Calculated properties

| crystal | symmetry | case | theory | remark | result |
|---|---|---|---|---|---|
| AuInSe2 | #160 | isolated sheet, 3L | PBE+D3(BJ) | - | cleavage energy 0.38 J/m2 |
| CsKAgInCl6 | #216 | - | LDA | doubtful | harmonic mean of the directional hole effective masses 0.557 m_0 |
| ScNbC2 | #166 | (10-10) face, 5.5 Å thick film | GGA-PBE | doubtful: it includes the strain energy of another functional's geometry | E_surf 3.52 J/m2 |
| zinc blende iron mononitride | - | - | GGA-PBE | - | electronic DOS in a window of about ±0.2 eV centered on the Fermi energy 0.651 states/eV per atom; avg. Fermi velocity vF 3.666 10⁵ m/s |
| PtPdGeSi | #26 | (010) face, 6.1 Å thick film | r²SCAN | - | E_surf 1.61 J/m2 |
| Mg2ZnO3 | #187 | Cu dopant on a Mg site (CuMg) (site 2 of 3), 25% Cu doping | r²SCAN | - | total spin moment per cell 1 μ_B; maximum local spin moment 0.645 μ_B |
| Ga2SeS | - | neutral S vacancy in a sheet, 32-atom cell | PBE+D3 | - | electron affinity (EA) 4.61 eV |
| 3C-SiC | F-43m | (110) surface, 7.7 Å film, hydrogen-capped | PBE+D3 | - | VBM depth below vacuum 5.12 eV |
| LiYAlSi2 | #44 | (100) face, 8.1 Å thick film | GGA-PBEsol | - | work function 3.83 eV |
| In3GaAlSb5 | #160 | - | r²SCAN | - | ΔHf -0.23 eV/atom |
| CuFeI4 | #10 | - | rev-vdW-DF2 | - | ΔHf -0.39 eV/atom |
| CaMn2Ge2 | #139 | (100) face, 7.9 Å thick film | LDA | - | work function 3.88 eV |